Calculated properties

Within r2SCAN ΔSCF on r2SCAN+rVV10 geometries, an O atom (in CO; bonded to C) of reacted CO (turned into C2H3O (with CH3 from the slab, on Si)) on a-SiO2 terminated by OSi(CH3)3 (2.1 nm⁻²) and OH (2.1 nm⁻²) (θ = 0.69 nm⁻²) (remark: not checked against measurements; one small patch, and a learned potential made the glass; the surface is metastable, as it has a lower form; other products may be lower) is found to have an O 1s BE shift (reference: O attached to C in CO vapor) of -6.11 eV, an initial-state component of the O 1s binding energy shift with respect to O bound to C in gaseous CO of -3.32 eV and a final-state effect on the O 1s core-electron binding energy shift from O bonded to C in gaseous CO of -2.79 eV.
The point defect Se_O in beta-Ga2O3 [C2/m] (charge +3, spin 1/2, on the O site with 3 Ga at a mean 1.91 Å, about C1 symmetry, nucleus: Ga with 5 O at 1.88 to 2.02 Å and 1 Se at 2.89 Å, 2.89 Å from the atom with the most spin) was studied in r2SCAN on HSE06 geometries (remark: this charge is never the stable one; the isotropic part lacks core polarization; in a test radical the isotropic part was over 25% off the all-electron value), where its Fermi contact term for ⁶⁹Ga equals -16.3 MHz and its b(⁶⁹Ga) (axial hf term, A∥ = a + 2b) equals 1.14 MHz.
the product-side complex in the gas-phase protolytic ligand exchange GaClF2 + HCl → GaCl2F + HF (S = 0) was studied in ωB97X-D3(BJ), where its interatomic distance R(Ga-F) for the bond cleaved during the reaction equals 2.18 Å, its bond order (Mayer) of the Ga–F bond broken on going from reactants to products equals 0.26, its interatomic distance R(H-Cl) for the bond cleaved during the reaction equals 2.58 Å, its bond order (Mayer) of the H–Cl bond broken on going from reactants to products equals 0.04, its Ga–Cl distance (bond formed in the reaction) equals 2.14 Å and its Mayer bond order (MBO) of the Ga–Cl bond created during the reaction equals 1.07.
Within r2SCAN with semicore states, an O atom (bonded to 2 In and 2 Zn at 2.01 to 2.24 Å) in amorphous InGaZnO_x (In/Ga/Zn molar ratio 2/1/3) (defect-free, melt-quenched sample 3) (remark: such values missed their lab check; a learned potential made the glass) is found to have a ¹⁷O C_Q of 3.20 MHz.
Ce-doped InGaZnO4 (R3m, 11.1% of Zn sites substituted, 1.4×10²¹ cm⁻³) (gallium and zinc occupying different crystal layers, neutral dopant superlattice, r2SCAN cell parameters of the undoped host, SOC excluded) was studied in r2SCAN (remark: not checked against measurements), where its εF − εc for the undoped host with a jellium background at matched electron concentration equals 1.344 eV.
The point defect Os_Zr in monoclinic ZrO2 [P21/c] (charge +3, spin 1/2, about C1 symmetry, nucleus: Os with 7 O at 1.82 to 2.20 Å, part of the defect and with the most spin) was studied in PBEsol on HSE06 geometries (remark: transition-metal guests' couplings missed their lab check; much of the isotropic part may be the PAW potential's error; the PAW potential made test molecules' isotropic parts too large; the orbital term is left out, and may be large; the isotropic part lacks core polarization), where its A_iso(¹⁸⁹Os) equals -177 MHz.
Within r2SCAN, the N_O–N_O complex in ZrHfO4 [Pc] (alloy with ordered site occupancies, energetically preferred defect structure taken separately for each charge) (remark: the spin is unsure; its two charges lie on unlike sites or axes; not checked against measurements) is found to have a triple donor level (+3/+2) above Ev of 1.25 eV, a pressure coefficient of ε(+3/+2) − EV of -25 meV/GPa and a pressure derivative of the (+3/+2) level depth below the conduction-band minimum of 38 meV/GPa.
An In atom (bonded to 5 O and 1 H; to 6 O without the defect; 2.02 Å from the defect) at an O vacancy holding one H (charge +1; as H on metal; the missing O was bonded to 1 In, 1 Ga and 1 Zn; nearest metals Ga at 1.8 Å, In at 2.1 Å, Zn at 2.3 Å, Ga at 3.1 Å and In at 3.7 Å) in amorphous InGaZnO_x (In/Ga/Zn molar ratio 3/2/1) was studied in LAK on r2SCAN geometries (remark: such values missed their lab check, which had only other elements; a learned potential made the glass), where its indium-115 quadrupolar coupling C_Q equals 182 MHz.
the capture of a free electron by vapor-phase Nb(NH2)5 with dissociation to Nb(NH2)4⁻ + NH2 was studied in CCSD(T)//ωB97X-D3(BJ) (remark: not checked against measurements; a ground state's spin is unsure), where its thermochemical threshold Eth(0 K) equals 3.14 eV.
Within LAK on r2SCAN geometries, an In atom (with a share of the trapped electrons; neighbours O at 2.10, 2.10 and 2.17 Å; nearest metal Ga at 2.50 Å; 4.76 Å from the defect) at interstitial H (charge -1; as a hydroxyl; nearest metals Ga at 2.3 Å, Ga at 2.4 Å, Ga at 2.6 Å, Ga at 3.0 Å and In at 3.3 Å) in amorphous In-Ga oxide (In:Ga = 1:2) (remark: such values missed their lab check, which had only other elements; a learned potential made the glass; metals trap two of the electrons, and in HSE06 such forms are almost never as stable as charge +1) is found to have an indium-115 quadrupolar coupling C_Q of -428 MHz and an asymmetry parameter η of the electric field gradient tensor of 0.59.
the decomposition of surface-bound H2O to surface-bound OH and H on Ru(0001) with 11.8 coadsorbed F atoms per nm² (slab cell with a surface area of 1.02 nm²) was studied in optB88-vdW//rev-vdW-DF2 (remark: not checked against measurements), where its energy of reaction with all species adsorbed separately equals 1.66 eV.
The point defect Nb_Li in LiNbO3-type TaLiO3 was studied in r2SCAN, where its nearest-neighbor Nb-O distance (charge state +4) equals 1.92 Å, its Nb displacement from the ideal lattice site, charge state +4 equals 0.04 Å, its nearest-neighbor Nb-O distance (charge state +3) equals 1.93 Å, its Nb displacement from the ideal lattice site, charge state +3 equals 0.11 Å, its nearest-neighbor Nb-O distance (charge state -1) equals 2.18 Å and its Nb displacement from the ideal lattice site, charge state -1 equals 0.40 Å.
Within DD-PBE0 on HSE06 geometries, the point defect Rh_Al in alpha-Al2O3 (charge -3, spin 1/2, about C1 symmetry, nucleus: Al with 6 O at 1.77 to 2.04 Å, 3.02 Å from the atom with the most spin) (remark: this charge is never the stable one) is found to have a ²⁷Al CQ of -7.22 MHz and a Voronoi spin population of the atom of 0.000 electrons.
Within rev-vdW-DF2, the band of the Al-O stretch of O bonded to Al, C and Ga (mixed with the skeletal bend at O bonded to Al, C and Ga; one mode per cell) at the reacting site after the step O-AlMe(OiPr)* + H2O → O-Al(OH)(OiPr)* + CH4 (earlier: AlMe2(OiPr) monomer binds at O-H and loses Me as CH4) on a-InGaZnO4 terminated by OH at an areal density of 6.9 nm⁻² (1.2 nm² per periodic cell) (remark: not checked against measurements; one small patch, and a learned potential made the glass; the product may have lower forms) is found to have a per-cell infrared absorption intensity for light polarized normal to the surface of 18 km/mol.
Si/Ti-terminated TiSi(210) with one outermost Si atom replaced by Hf (b < c < a setting) was studied in RPBE on rescaled rev-vdW-DF2 geometries (remark: the same calculation in rev-vdW-DF2 missed its lab check on pure metals), where its substitution energy E_sub (Hf on the Si site, elemental solid reference states) equals 2.66 eV and its energy of segregation from the corresponding site 5.0 Å deep to this site (negative if favorable) equals -0.78 eV.
Within r2SCAN+rVV10, the band of the Ge-Si stretch of Si bonded to three Cl and Ge (mixed with the symmetric Si-Cl stretch of Cl bonded to Si; skeletal bend at Si bonded to three Cl and Ge; one mode per cell) at the reacting site after the step SiCl2(g) + Cl* → SiCl3* (at a surface Ge atom next to Si) on Cl-terminated Si(001)-(2×1) (2.4 nm² per periodic cell) (remark: not checked against measurements; the product may have lower forms) is found to have a per-cell infrared absorption intensity for light polarized normal to the surface of 0.5 km/mol.